Calculated properties

According to r²SCAN+rVV10, a wurtzite AlN(0001) film sandwiched between Si-terminated NiSi2(001) electrodes under short-circuit conditions (8 cation planes thick, fluorite-type NiSi2 strained to fit the film, abrupt single-domain model, at the interface that the polarization points away from) (remark: not checked against measurements; an electrode reconstructed) has an interfacial N–Si contact density (N in the film, Si in the electrode) of 12.0 per nm², a length of the shortest contact between nitrogen in the film and silicon in the electrode of 1.84 Å, an average N–Si contact length (N in the film, Si in the electrode) of 1.88 Å, an interfacial Al–Si contact density (Al in the film, Si in the electrode) of 4.0 per nm², a length of the shortest contact between aluminum in the film and silicon in the electrode of 2.70 Å and an average Al–Si contact length (Al in the film, Si in the electrode) of 2.71 Å.
At the scalar-relativistic LDA level, the Cd–Au pair (neutral atoms, isolated) (lowest electronic state found, relative to the separate atoms) (remark: not checked against measurements) shows an interatomic potential at 0.9 Å of 479.2 eV, an interatomic potential at 1 Å of 304.7 eV, an interatomic potential at 1.1 Å of 196.8 eV, an interatomic potential at 1.2 Å of 127.9 eV, an interatomic potential at 1.3 Å of 83.51 eV and an interatomic potential at 1.4 Å of 54.29 eV.
At the CCSD(T)//ωB97X-D3(BJ) level, gaseous SnH2F (name: fluorodihydridotin) (remark: not checked against measurements) shows an IE_v of 9.01 eV, an adiabatic ionization potential of 8.05 eV, an electron affinity (vertical) of 1.79 eV, an adiabatic electron affinity (EA_a) of 2.38 eV and a vertical photodetachment energy of the anion of 2.82 eV.
At the scalar-relativistic PBE0 level, the H–Xe pair (neutral atoms, isolated) (lowest electronic state found, classical scattering by the repulsive part of the potential, by centre-of-mass energy) (remark: not checked against measurements) shows a momentum transfer cross-section σmt at a collision energy of 100 eV of 1.33 Å², a momentum transfer cross-section σmt at a collision energy of 300 eV of 0.597 Å², a momentum transfer cross-section σmt at a collision energy of 1000 eV of 0.216 Å² and a momentum transfer cross-section σmt at a collision energy of 3000 eV of 0.0698 Å².
At the RPBE//r²SCAN+rVV10 level, the etch step (*Si)SiF3 + HF(g) → *SiH + SiF4(g) (HF breaking the last Si-Si back bond; once the site has reacted with 2 HF) on hydrogen-terminated silicon (110) with one Si-H bond per top-layer atom (1.25 nm² cell) (remark: r2SCAN+rVV10 missed its lab check on barriers; may include the relief of strain in an etched pit) shows an Ea,rev (from adsorbed products) of 4.90 eV.
At the optB88-vdW//rev-vdW-DF2 level, the reaction CH3NHCH2* → CH3NHCH* + H* on Mo(110) (remark: the same calculation in rev-vdW-DF2 missed its lab check) shows a forward barrier Ea,fwd, referenced to the adsorbed reactant of 0.60 eV.
According to rev-vdW-DF2, ruthenocene on clean Cu(111) (coverage 1.14 per nm², intact) (remark: the same calculation in r2SCAN+rVV10 missed its lab check) has an adsorption energy, negative when adsorption is favourable of -0.57 eV.
According to DFT-r2SCAN, an In atom (bonded to 7 O; 2.61 Å from the defect) at an O vacancy holding two H (charge +2; as one H on metal and a hydroxyl; the missing O was bonded to 1 In and 2 Ga; nearest metals Ga at 1.6 Å, In at 2.1 Å, Ga at 2.7 Å, Ga at 3.0 Å and In at 3.2 Å) in a-In-Ga-O (cation ratio In:Ga = 1:1) (remark: not checked against measurements; a learned potential made the glass; without the cell's charged background, about 0.2 eV higher per unit of positive charge; with the core hole its sign may differ) has an In 1s BE shift (initial state only) vs. mean In BE of the defect-free film of 0.07 eV and a change in the atom's initial-state In 1s binding energy on introducing the defect of 0.27 eV.
According to DFT-r2SCAN, an O atom (bonded to 2 In and 1 Zn; 2.82 Å from the defect) at interstitial H (charge +1; as a hydroxyl; nearest metals Zn at 2.4 Å, In at 2.6 Å, In at 2.9 Å, In at 3.1 Å and Ga at 3.2 Å) in amorphous InGaZnO4 with a low mass density of 5.24 g cm⁻³ (remark: such values missed their lab check; a learned potential made the glass) has a nuclear quadrupole coupling constant C_Q of ¹⁷O of 4.50 MHz and a quadrupolar asymmetry of 0.51.
At the harmonic transition-state theory on rev-vdW-DF2 level, the reaction Al(C2H5)2(Cp)* → Al(C2H5)2* + (Cp)* on Al-terminated Al3Ta(110) (remark: this method missed its lab check on barriers) shows a log10 of the forward rate constant in s⁻¹ at 200 °C of 11.1, a log10 of the forward rate constant in s⁻¹ at 300 °C of 11.4, a log10 of the forward rate constant in s⁻¹ at 400 °C of 11.6, a lg(k_rev/s⁻¹) at 300 °C, site-normalised, unit coverages of 4.7 and a base-10 logarithm of the reactive sticking coefficient at 300 °C of 0.0.
According to DFT-r2SCAN, the Σ21 (4-21)[11-2] symmetric tilt grain boundary in CsCl-type RhAl has a largest interstitial void radius, measured to the nearest nucleus of 2.21 Å.
According to DFT-PBEsol, wurtzite Al0.67Sc0.33N co-doped with Mg (4.17% of cation sites) and Ti (4.17% of cation sites) (stress-free, one quasi-random Al28Sc16Ti2Mg2N48 cell) (remark: the same calculation in r2SCAN+rVV10 missed its lab check) has a high-frequency relative permittivity ε∞ perpendicular to c of 5.59 and an ion-clamped dielectric constant parallel to c of 5.98.
At the PBEsol (partly with r²SCAN force constants) + T-matrix and Boltzmann transport level, Mo on B's site in cubic BAs (space group F-43m) (charge +1, 2 unpaired electrons, no free-carrier scattering) (remark: the same calculation in r2SCAN missed its lab check on dopants that give free carriers; leaves out scattering by the defect's spin or reorientation; rough, as it's largely extrapolated to long waves; from a small supercell, whose images affect the defect strongly) shows a κph (T = 300 K, n_def = 1 × 10²¹ cm⁻³) of 32.6 W/(m·K).
According to r²SCAN+rVV10 with HSE06 band edges, interstitial H in AlSb (space group F-43m) (remark: spin-orbit coupling matters here, and is left out) has a (+/-) CTL above the VBM of 0.66 eV and a (+/-) CTL below the CBM of 1.10 eV.
At the DFT-r2SCAN level, an In atom (bonded to 6 O at 2.11 to 2.43 Å) in amorphous 2:1:1 indium-gallium-zinc oxide (defect-free, quenched sample 7) (remark: such values missed their lab check, which had only other elements; a learned potential made the glass) shows a ¹¹⁵In quadrupolar coupling constant C_Q of -138 MHz and a quadrupolar asymmetry of 0.29.
According to scalar-relativistic PBE0, an isolated pair of neutral Mn and W atoms (lowest electronic state found, relative to the separate atoms) (remark: not checked against measurements; lacks spin-orbit coupling, which matters here) has an interatomic potential at 1 Å of 122.4 eV, an interatomic potential at 1.1 Å of 70.90 eV, an interatomic potential at 1.2 Å of 40.53 eV, an interatomic potential at 1.3 Å of 22.53 eV, an interatomic potential at 1.4 Å of 12.19 eV and an interatomic potential at 1.5 Å of 6.477 eV.
According to B2GP-PLYP-D3(BJ)//ωB97X-D3(BJ), the gas-phase dissociative ionization e⁻ + Mo(NtBu)(NMe2) → Mo(NtBu)⁺ + NMe2 + 2 e⁻ (remark: not checked against measurements; spin-contaminated) has a thermochemical threshold at 0 K of 9.68 eV.
According to r²SCAN + T-matrix and Boltzmann transport, a vacancy on N's site in β-Si3N4 (space group P63/m) (2c (on the threefold axis) N site, charge +1, no free-carrier scattering, averaged over directions) (remark: this method missed its lab check on dopants that give free carriers; the defect's scattering is probably a little low; this method makes the pure crystal's conductivity far too high; a lower structure may have been missed; this charge state may not be the stable one) has a lattice thermal conductivity (LTC) with 1 × 10^17 defects/cm^3 at T = 300 K of 204 W/(m·K), a phononic thermal conductivity at 300 K with 1 × 10¹⁸ defects per cubic centimeter of 201 W/(m·K), a lattice heat conductivity for 1 × 10¹⁹ defects per cubic centimeter at 300 K of 176 W/(m·K), a phonon thermal conductivity at 300 K and a defect density of 1 × 10²⁰ cm⁻³ of 105 W/(m·K) and a κph (T = 300 K, n_def = 1 × 10²¹ cm⁻³) of 43.0 W/(m·K).
At the DFT-r2SCAN level, an In atom (bonded to 5 O; 3.61 Å from the defect) at an O vacancy holding one H (charge +1; as H on metal; the missing O was bonded to 3 In; nearest metals In at 2.0 Å, In at 2.3 Å, In at 2.4 Å, In at 3.1 Å and In at 3.6 Å) in amorphous 10:1:1 indium-gallium-zinc oxide (remark: not checked against measurements; a learned potential made the glass; without the cell's charged background, about 0.2 eV higher per unit of positive charge; with the core hole its sign may differ) shows an In 1s BE shift (initial state only) vs. mean In BE of the defect-free film of -0.14 eV and a change in the atom's initial-state In 1s binding energy on introducing the defect of -0.16 eV.
According to ωB97X-D3(BJ), the gas-phase abstraction Ru(C2H5)Cp(CO)2 + CH3 → Ru(C2H4)Cp(CO)2 + CH4 has a first reactant's reacting C–H bond length of 1.10 Å, a C-H Mayer BO (reacting bond, reactant 1) of 0.97, a Hirshfeld partial charge on the Ru atom of the first reactant of 0.33 e and a Hirshfeld partial charge on C at the reaction center of the first reactant of -0.14 e.
According to binary-encounter-Bethe (BEB) theory on Hartree-Fock orbitals with an ωB97M-V threshold, gaseous AlS (name: aluminium monosulfide) (remark: not checked against measurements) has a total EI cross section (70 eV) of 7.96 Å², a total EI cross section (100 eV) of 7.14 Å², a total EI cross section (200 eV) of 5.04 Å², a total EI cross section (500 eV) of 2.71 Å² and a total EI cross section (1000 eV) of 1.58 Å².
According to PBE0-D3(BJ), gaseous YPh3 has a μ of 0.36 D, a HOMO energy level of -6.58 eV, a theoretical HOMO–LUMO gap of 5.01 eV, a vibrational zero-point energy of 702.9 kJ/mol, a S° at T = 298 K of 584 J/(mol K) and a harmonic wavenumber of the strongest infrared band of 720 cm^-1.
According to r²SCAN + T-matrix and Boltzmann transport, a Ge_B center in c-boron phosphide (charge +1, no free-carrier scattering, 1e20 defects/cm³) (remark: this method missed its lab check on dopants that give free carriers) has an avg. phonon-defect scattering rate (ΔM only, f = 1.5 THz) of 0.15 ns⁻¹, an avg. phonon-defect scattering rate (ΔM only, f = 2 THz) of 0.54 ns⁻¹, an avg. phonon-defect scattering rate (ΔM only, f = 3 THz) of 3.9 ns⁻¹, an avg. phonon-defect scattering rate (ΔM only, f = 4 THz) of 24 ns⁻¹, an avg. phonon-defect scattering rate (ΔM only, f = 6 THz) of 250 ns⁻¹ and an avg. phonon-defect scattering rate (ΔM only, f = 8 THz) of 84 ns⁻¹.
According to r²SCAN+rVV10, cation-anion co-doped m-Hf0.5Zr0.5O2 (P21/c), Ga on 3.12% of cation sites, F on 1.56% of anion sites (stress-free, one quasi-random Zr16Hf15GaO63F cell) has an effective coordination number of O of 3.4, a d_mean(O), bond length of 2.128 Å, an effective coordination number of F of 2.9 and a d_mean(F), bond length of 2.231 Å.
At the DFT (LDA) level, boron-doped zinc blende Al0.67Sc0.33N, 8.33 at.% on the cation sublattice (stress-free, one quasi-random Al28Sc16B4N48 cell) (remark: not checked against measurements) shows an a of 4.454 Å.
According to DFT-PBEsol, interstitial B (B_i) diffusion in body-centered cubic niobium (path: the lowest for long-range travel) (remark: an unconfirmed saddle; this method missed its lab check) has a lowest principal component of the activation elastic dipole tensor, transition state minus the orientation average of the ground state (positive if the crystal expands) of -7.4 eV, an intermediate principal value of the saddle-point elastic dipole tensor relative to the orientation-averaged ground state (positive = expansive) of 4.3 eV and a maximum eigenvalue of the elastic dipole difference P_saddle − ⟨Pgs⟩, with ⟨ ⟩ the average over orientations (positive = expansive) of 4.3 eV.
At the HSE06-D3//r²SCAN+rVV10 level, SiMe4 adsorbed on amorphous SiO2 with 4.1 Si-CH3 per nm² (coverage 0.69 per nm², intact) (remark: not checked against measurements; one small patch, and a learned potential made the glass) shows an adsorption energy, negative when adsorption is favourable of -0.48 eV.
At the optB88-vdW//rev-vdW-DF2 level, the CH2CHCCH adsorbate on a Ni/Si-terminated NiSi(010) slab (bulk axes b < a < c) (remark: the same calculation in rev-vdW-DF2 missed its lab check on binding energies) shows a free energy of adsorption with harmonic vibrational contributions at 200 °C and 10 Pa of -1.81 eV, a free energy of adsorption with harmonic vibrational contributions at 300 °C and 10 Pa of -1.49 eV and a free energy of adsorption with harmonic vibrational contributions at 400 °C and 10 Pa of -1.18 eV.
At the DFT-r2SCAN level, Ir6Sn5B2 (space group P-62m) (r2SCAN structure) shows a specific Sharvin conductance, (0001) plane of 0.337 ×10¹⁵ S/m², a specific Sharvin conductance, (10-10) plane of 0.222 ×10¹⁵ S/m², a specific Sharvin conductance, (11-20) plane of 0.229 ×10¹⁵ S/m² and a specific Sharvin conductance, (10-11) plane of 0.278 ×10¹⁵ S/m².
According to r²SCAN+rVV10//rev-vdW-DF2, CoCl* → Co* + Cl* on Co(0001) (remark: the same calculation in rev-vdW-DF2 missed its lab check; the saddle has no imaginary mode on a rigid slab) has a forward barrier Ea,fwd, referenced to the adsorbed reactant of 0.06 eV.
According to ωB97M-V//r²SCAN+rVV10, the reaction OH* + imidazole → N2C3H3* + H2O on amorphous HfO2 with 6.7 OH/nm² (1.19 nm² cell) (remark: r2SCAN+rVV10 missed its lab check on barriers; one patch of a glass that a learned potential made) has an activation barrier from the adsorbed state of 0.77 eV and an apparent barrier (transition state vs. separated reactants) of -0.86 eV.
According to DFT-PBEsol, polar orthorhombic (Pca21) ZrO2 with Ti on 6.25% of the cation sites ((001) film at -2% biaxial strain, one quasi-random Zr30Ti2O64 cell, uniform polarization reversal through the tetragonal structure) (remark: not checked against measurements) has a barrier height for polarization switching of 44.2 meV per formula unit, a reaction energy of polarization switching, E_final − E_initial, without dopant rearrangement of 2.5 meV per formula unit and a Psp (half the switching charge along c) of 62.0 μC/cm2.